DFT results

KZn4P3 (space group R-3m) was studied in r²SCAN, where its ω_max(Γ) without LO-TO splitting equals 328 cm-1, its wavenumber of the softest optical phonon equals 50 cm-1 and its ν(K) for oscillation in unison with its own images equals 118 cm-1.
K2O5Ti2 (space group C2/m, #12) was studied in r²SCAN, of the electrons alone, where its n equals 1.835 and its linear birefringence equals 0.110.
Tl3SeI (space group I4mm) was studied in r²SCAN+rVV10, where its magnetic moment per atom equals 0.00 μB per atom.
Within r²SCAN, BaMg2PbSn (space group P4/nmm, #129) is found to have an electrical resistivity of a square nanowire 8 nm wide at 300 K (r2SCAN) of 44.4 uOhm cm.
Within r²SCAN+rVV10, AuK3Sn4 (space group Pmmn, #59) is found to have an energy relative to the most stable decomposition products of -21 meV/atom.
Cl6MgTe (space group P-31c, #163) was studied in an independent-particle absorption spectrum (r²SCAN+rVV10, shifted to G0W0's gap), where its birefringence Δn at 230 nm equals 2.343 and its computed offset of the absorption edge above Eg equals 0.11 eV.
Within r²SCAN, from the optical spectrum, Heusler InLuPd2 (space group Fm-3m, #225) is found to have an intraband plasma energy ħω_p of 6.31 eV.
Within r²SCAN, BaLa2BeO5 (space group I4/mcm) (remark: without LO-TO splitting) is found to have a top zone-centre optical mode of 636 cm-1.
Within HSE, C4N4PdZn (space group I-4m2, #119) is found to have a computed direct gap Eg^dir of 4.52 eV.
Within r²SCAN, BaH6RbSc (space group P-6, #174) is found to have an ε∞ (r2SCAN) of 4.43.
cubic perovskite KNbO3 was studied in r²SCAN, averaged at 300 K, where its mean hole effective mass mh* equals 1.98 m0.
Cl2CsGaO (space group Pbcm, #57) (temperature: 300) was studied in r²SCAN, where its four-phonon scattering fraction for heat-carrying modes at 300 K from the Boltzmann transport equation with r2SCAN equals 18 % and its phonon mean free path at which the normalized cumulative κL reaches 0.5 (BTE with r2SCAN, T = 300 K) equals 5.2 nm.